Computed values

According to rev-vdW-DF2 on r²SCAN+rVV10 geometries, amorphous SiBCN with 8 at.% H (Si<sub>28</sub>B<sub>24</sub>N<sub>54</sub>C<sub>8</sub>H<sub>10</sub> model) (based on 5 structures with 124 atoms each) (remark: the glass is a bond-switching model; the gap may be that of defects) has a calculated median gap at Γ with tail states of 2.27 eV.
According to DFT-HSE06, a bromine-for-germanium substitution (BrGe) in ordered Ge<sub>0.25</sub>Si<sub>0.75</sub> (P-4m2, tetragonal) (alloy with ordered site occupancies) (remark: a charge may not be stable; this method missed its lab check) has a highest stable charge of 2 e and a lowest stable charge of 0.00 e.
According to CCSD(T)//ωB97X-D3(BJ), the gas-phase dissociative ionization e⁻ + ZrCl2(OMe) → ZrCl2 + OCH3⁺ (rearranged) + 2 e⁻ (remark: not checked against measurements) has a thermochemical threshold energy at 0 K of 12.55 eV.
At the DFT-r2SCAN level, a carbon-for-oxygen substitution complexed with a vacancy on the oxygen sublattice (CO–VO) in beta-Ga<sub>2</sub>O<sub>3</sub> (C2/m, monoclinic) (defect charge -2, O sites with CN = 3 (host O–Ga 1.84–1.94 Å) and CN = 4 (host O–Ga 1.87–2.07 Å)) (remark: such values missed their lab check, which had only other elements) shows an initial-state Ga 2p binding-energy shift from the perfect crystal (one atom 1.5 Å from the defect's centre) of -0.92 eV, an initial-state Ga 2p binding-energy shift from the perfect crystal (one atom 2.2 Å from the defect's centre) of -0.60 eV, an initial-state Ga 2p binding-energy shift from the perfect crystal (one atom 2.3 Å from the defect's centre) of -1.27 eV, an initial-state Ga 2p binding-energy shift from the perfect crystal (one atom 2.5 Å from the defect's centre) of -1.23 eV, an initial-state Ga 2p binding-energy shift from the perfect crystal (one atom 2.9 Å from the defect's centre) of -0.51 eV and an initial-state Ga 2p binding-energy shift from the perfect crystal (one atom 3.2 Å from the defect's centre) of -1.01 eV.
At the LAK on r²SCAN geometries level, an O atom (neighbours Ga at 1.83 Å (which has 4 O), Ga at 1.88 Å (4 O), Ga at 1.92 Å (5 O); 2.4 Å from the defect) at an O vacancy (charge 0; the missing O was bonded to 2 In and 2 Ga; nearest metals In at 1.9 Å, Ga at 2.2 Å, In at 2.3 Å, Ga at 2.4 Å and In at 2.9 Å) in amorphous In-Ga-Zn oxide (In:Ga:Zn = 3:2:1) (remark: such values missed their lab check; a learned potential made the glass) shows a quadrupole coupling C_Q of ¹⁷O of 5.34 MHz and a field-gradient asymmetry η of 0.50.
According to DFT-r2SCAN, BAs (F-43m, cubic) (shear plane (111), shear direction [11-2], remaining stresses zero) has a strain normal to the plane (at 1.4% shear strain) of 0.0 %, a strain normal to the plane (at 3.5% shear strain) of 0.0 %, a strain normal to the plane (at 7% shear strain) of 0.2 %, a strain normal to the plane (at 10.5% shear strain) of 0.3 %, a strain normal to the plane (at 14% shear strain) of 0.5 % and a strain normal to the plane (at 17.5% shear strain) of 0.7 %.
At the HSE06 ΔSCF on r²SCAN+rVV10 geometries level, a surface Hf atom (bonded to 6 O, and to Cl of the adsorbate; 1.3 Å below the adsorbate-free surface's top heavy atom) beside the adsorbed product of the step MoO2Cl2 → MoO2Cl* + Cl* on bare monoclinic HfO2(-111) (coverage 0.76 per nm²) (remark: its lab check passed, but had no case like this; its calibration, in a metal, may not carry over; the product may have lower forms; less sure for a transition metal in a compound) shows a core-level Hf 4f7/2 binding energy (from the vacuum level of the adsorbate-free surface, calibrated to one measured line) of 21.65 eV.
At the r²SCAN+rVV10 level, single Pd atom on free-standing ML 1H-MoSe<sub>2</sub> with one empty Se column (at its final position after adsorption) shows a Bader charge of Pd of -0.18 e, a Hirshfeld moment of Pd of 0.00 μB, a net spin moment of 0 μB and a shortest Pd-Mo distance of 2.66 Å.
According to r²SCAN+rVV10//rev-vdW-DF2, a (102)-oriented RhSi surface (Pnma, orthorhombic) (outer planes as cut: Rh/Rh/Si/Rh at depths of 0.0/0.5/1.1/1.4 Å, axes: 5.6 × 3.1 × 6.4 Å) (remark: not checked against measurements) has a surface energy (at mid-range chemical potentials) of 2.61 J/m2.
At the optB88-vdW//rev-vdW-DF2 level, SiHCl<sub>2</sub>* on Si-terminated tetragonal MoSi<sub>2</sub>(112) with O* preadsorbed at 12.1 nm⁻² (in-plane cell area 1.24 nm²) (remark: the same calculation in rev-vdW-DF2 missed its lab check on clean surfaces; the surface itself rearranges; an adsorbed state may be short-lived; the layer has a lower arrangement that the search missed; may include a further rebuilding of the surface) shows a change in adsorption energy from the clean surface (positive if weaker) of 0.63 eV.
According to a collision-limit estimate on CCSD(T)//PBE0-D3(BJ) with Lindemann falloff, the gas-phase reaction CH3N(CH3)CCH → CH3NCCH + CH3 (remark: not checked against measurements) has a log10 of an upper bound on the rate constant in s⁻¹ (300 °C, in 100 Pa of N2) of -6.5.
According to DFT-PBEsol, the polar Pca2₁ phase of ZrO<sub>2</sub> with 3.12 cat.% Mg and compensating vacancies on 1.56% of O sites ((001)-oriented film at +2% epitaxial strain, biaxial, one Zr<sub>31</sub>MgO<sub>63</sub> special quasirandom structure, uniform switching through the Pbcm phase, oxygen ions passing through the cation planes) (remark: not checked against measurements) has a switching barrier of 136.4 meV per formula unit, an energy of the reversed state relative to the start, with the dopants left in place of 0.0 meV per formula unit and a spontaneous polarization (half the charge switched along c) of 68.6 μC/cm².